When Al1 Cu4 Ga1 S6 (Cm) is calculated with r²SCAN, the mean separation ⟨d⟩ between aluminum and its 4 closest neighbors is 2.269 Å and the mean separation ⟨d⟩ between gallium and its 4 closest neighbors is 2.292 Å.
When Al3 Ga1 Hg2 Se4 (Cm) is calculated with PBEsol, the mean separation ⟨d⟩ between aluminum and its 4 closest neighbors is 2.468 Å.
When Al3 As2 B1 P2 (Fmm2) is calculated with HSE06, the mean separation ⟨d⟩ between aluminum and its 4 closest neighbors is 2.411 Å.
We ran r²SCAN on Al2 Cu2 S1 Te3 (C2) and found that its mean separation ⟨d⟩ between aluminum and its 4 closest neighbors is 2.547 Å.
We ran r²SCAN on Al3 As1 Ga1 P1 Sb2 (Amm2) and found that its mean separation ⟨d⟩ between aluminum and its 4 closest neighbors is 2.544 Å.
When AlInGa4P2As4 (C222) is calculated with HSE06, the mean separation ⟨d⟩ between aluminum and its 4 closest neighbors is 2.448 Å.
We ran PBEsol on Al1 In1 S1 Te1 (Pm) and found that its mean separation ⟨d⟩ between aluminum and its 4 closest neighbors is 2.564 Å.
When Al1 Ga1 In2 Te4 (Cm) is calculated with HSE06, the mean separation ⟨d⟩ between aluminum and its 4 closest neighbors is 2.629 Å and the mean separation ⟨d⟩ between gallium and its 4 closest neighbors is 2.644 Å.
We ran r²SCAN on Al2 As3 B2 P1 (Cm) and found that its mean separation ⟨d⟩ between aluminum and its 4 closest neighbors is 2.376 Å.
When Al4 S1 Se2 Te1 (Pm) is calculated with r2SCAN+D3(BJ), the mean separation ⟨d⟩ between aluminum and its 4 closest neighbors is 2.493 Å.
When Al3 Cd1 Ga1 O8 Zn1 (P-1) is calculated with HSE06, the mean separation ⟨d⟩ between aluminum and its 4 closest neighbors is 1.855 Å.
We ran HSE06 on ordered In0.5Al0.5Te (Cm) and found that its mean separation ⟨d⟩ between aluminum and its 4 closest neighbors is 2.630 Å.